{"formula": "LaTiGe", "sg": "P4/nmm, #129", "xc": "HSE06", "remark": "doubtful", "net magnetic moment [μB per atom]": 0.20}
{"formula": "WIr3Co2", "case": "(110) film, about 8 Å thick (on the ordered crystal's own axes), with Ni for the outermost Co", "xc": "BEEF-vdW", "net magnetic moment [μB per atom]": 0.34}
{"formula": "CsNdS2 (11-20) surface", "sg": "R-3m, #166", "case": "d_slab = 6.3 Å", "xc": "r²SCAN+SOC", "net magnetic moment [μB per atom]": 0.75}
{"formula": "MgFeIr2 (110) surface", "sg": "Fm-3m, #225", "case": "d_slab = 8.5 Å", "xc": "MVS", "net magnetic moment [μB per atom]": 1.05}
{"formula": "MnBe5Te6", "sg": "Cm, #8", "xc": "HSE06", "net magnetic moment [μB per atom]": 0.42}
{"formula": "Y3IrO7", "sg": "C2221", "xc": "r2SCAN", "remark": "not the ground state", "net magnetic moment [μB per atom]": 0.18}
{"formula": "RuFeAl2 (110) surface", "sg": "Fm-3m, #225", "case": "d_slab = 4.1 Å", "xc": "PBEsol+SOC", "net magnetic moment [μB per atom]": 0.70}
{"formula": "LuCoH3 (100) surface", "sg": "Cmcm, #63", "case": "d_slab = 5.3 Å", "xc": "r²SCAN+rVV10", "net magnetic moment [μB per atom]": 0.28}
{"formula": "Hf2TiVTe8", "sg": "C2/m, #12", "xc": "r²SCAN+D3(BJ)", "net magnetic moment [μB per atom]": 0.13}
{"formula": "Cr4GeC2As", "sg": "P-6m2, #187", "xc": "OFR2", "net magnetic moment [μB per atom]": 0.46}
{"formula": "BaCoTe2O8 (100) surface", "sg": "C2/m, #12", "case": "d_slab = 8.4 Å", "xc": "r2SCAN", "net magnetic moment [μB per atom]": 0.25}
{"formula": "MoWMnAl", "sg": "F-43m, #216", "xc": "HSE06", "net magnetic moment [μB per atom]": 0.98}
{"formula": "PuPt2Si2", "sg": "P4/nmm", "case": "(100) surface, 8.4 Å film", "xc": "r2SCAN", "remark": "not the ground state", "net magnetic moment [μB per atom]": 1.03}
{"formula": "Co2Cu2Al", "sg": "I4/mmm, #139", "xc": "BEEF-vdW", "net magnetic moment [μB per atom]": 0.25}
{"formula": "RbMgCrF6 (11-20) surface", "sg": "P312, #149", "case": "d_slab = 5.2 Å", "xc": "r2SCAN", "net magnetic moment [μB per atom]": 0.33}
{"formula": "MgFeF4", "sg": "C2/c", "case": "(001) surface, 7.1 Å film", "xc": "BEEF-vdW", "net magnetic moment [μB per atom]": 0.67}
{"formula": "U2Co3Ge", "sg": "P63/mmc, #194", "xc": "r2SCAN", "net magnetic moment [μB per atom]": 0.42}
{"formula": "Zn3NiO4", "sg": "Cmmm, #65", "xc": "OFR2", "remark": "not the ground state", "net magnetic moment [μB per atom]": 0.25}
{"formula": "Mn5PtC2", "sg": "Immm, #71", "xc": "r2SCAN", "net magnetic moment [μB per atom]": 1.98}
{"formula": "MnFe2Ni (11-20) surface", "sg": "P-6m2, #187", "case": "d_slab = 3.7 Å", "xc": "HSE06", "net magnetic moment [μB per atom]": 2.72}
{"formula": "LiUN2", "sg": "I41/amd", "case": "(001) surface, 13.8 Å film", "xc": "PBEsol+D3(BJ)", "net magnetic moment [μB per atom]": 0.25}
{"formula": "Mg2CoBr6", "sg": "P-31m, #162", "case": "freestanding sheet, 2-layer-thick film", "xc": "HSEsol", "net magnetic moment [μB per atom]": 0.33}
{"formula": "PdNi5", "sg": "P-62m", "case": "(10-10) surface, 7.5 Å film", "xc": "PBEsol+SOC", "net magnetic moment [μB per atom]": 0.67}
{"formula": "Sr4RuO6", "sg": "R-3c, #167", "xc": "r2SCAN", "net magnetic moment [μB per atom]": 0.18}
{"formula": "RhMoO5", "sg": "Pmma, #51", "xc": "AM05", "net magnetic moment [μB per atom]": 0.05}
{"formula": "MoMn2Al", "sg": "Fm-3m", "case": "(110) surface, 4.1 Å film", "xc": "PBEsol", "remark": "doubtful", "net magnetic moment [μB per atom]": 0.78}
{"formula": "RhMn3Se8", "sg": "P-3m1, #164", "xc": "r2SCAN", "net magnetic moment [μB per atom]": 0.70}
{"formula": "Mn2Ga5 (100) surface", "sg": "P4/mbm, #127", "case": "d_slab = 4.3 Å", "xc": "PBEsol", "net magnetic moment [μB per atom]": 0.52}
{"formula": "AlB2-type chromium diboride (11-20) surface", "sg": "P6/mmm, #191", "case": "d_slab = 7.4 Å", "xc": "PBEsol", "net magnetic moment [μB per atom]": 0.12}
{"formula": "HoAgTe2", "sg": "P-421m, #113", "xc": "MGGAC", "net magnetic moment [μB per atom]": 1.00}
{"formula": "Ti2MoCo", "sg": "P4/mmm, #123", "xc": "r²SCAN+SOC", "net magnetic moment [μB per atom]": 0.12}
{"formula": "RuCo2PtAl4 (11-20) surface", "sg": "R-3m, #166", "case": "d_slab = 4.1 Å", "xc": "HSE06", "net magnetic moment [μB per atom]": 0.43}